DFT results

compound & space group & case & theory & remark & result \\
\hline
LiAuHg4In2S8 & Pm & - & DFT (r2SCAN) & doubtful: the cell and its end members may not have kept one structure & energy of mixing from LiHg2InS4 and AuHg2InS4 in the Pmn21 structure 0.811 meV/atom \\
NbSn2S6 & C2/m, #12 & In(Sn), 1 out of 12 & r2SCAN+D3(BJ) & - & lattice constant a 13.31 Å; lattice constant b 3.566 Å; lattice constant c 8.699 Å; mean distance from the doped site to its 6 nearest neighbours 2.632 Å; change in volume per atom 0.332 % \\
GaSi3C3N & Pm, #6 & P(C) (site 2 of 3), 1 out of 12 & hybrid DFT (HSE06) & - & computed widest gap near the Fermi level 3.261 eV; computed gap between filled and empty levels 0.000 eV \\
Cu2MoSe4 & I-42m, #121 & sheet, number of layers: 2 & DFT (r2SCAN) & - & computed smallest direct gap 1.455 eV \\
MgRuCoSi & F-43m, #216 & (110) face, slab thickness = 6.2 Å & hybrid DFT (HSE06) & doubtful: it includes the strain energy of another functional's geometry & surface energy 2.0 J/m2 \\
Hg2Zn5S6Te & R3m, #160 & Br(S) (site 2 of 6), 1 out of 18 & DFT-PBEsol & - & substitution energy 0.4 eV \\
Ba2YO3F & P4/nmm, #129 & Ca(Ba) (5-fold site), 1 out of 8 & DFT (r2SCAN) & - & lattice constant a 4.349 Å; lattice constant c 13.52 Å; mean distance from the doped site to its 5 nearest neighbours 2.427 Å; change in volume per atom -1.845 % \\
In2HfSe3 & P21/m, #11 & Zn(In) (6-fold site), 1 out of 8 & SOGGA11 & - & computed gap between filled and empty levels 0.000 eV \\
Zr3Ti2TaN6 & C2/m & (010) surface, 9.4 Å film & hybrid DFT (HSE06) & - & computed band gap 0.0 eV \\
MnSe & Amm2, #38 & - & PBEsol+U & - & largest spin moment on one atom 4.479 μB \\
Mg3TiCoRh3 & I212121, #24 & - & MACE-MPA-0 (machine-learned potential) & - & bulk modulus 128 GPa \\
Re2SSeTe2 & - & sheet & hybrid DFT (HSE06) & - & electron affinity 3.7 eV \\
SnSiGe2 & Pmc21, #26 & Nb(Sn) (site 2 of 2), 1 out of 8 & DFT-PBEsol & doubtful & net spin moment of the cell 0.333 μB; largest spin moment on one atom 0.222 μB \\
FeIr4ZnGa2 & P4/mmm, #123 & V(Zn)×, 32-atom cell, chemical potentials of the pure elements & DFT (r2SCAN) & - & formation energy 1.7 eV \\
MgCN2 & R-3m, #166 & (10-10) face, slab thickness = 5.6 Å & DFT (r2SCAN) & - & mean distance to the nearest neighbour 1.409 Å; distance between the film's outermost nuclei 6.786 Å; shortest distance between two atoms 1.206 Å \\
scheelite-type CaMoO4 & - & Lu(Mo), 1 out of 8 & DFT-PBEsol & - & net spin moment of the cell 3 μB; largest spin moment on one atom 0.491 μB \\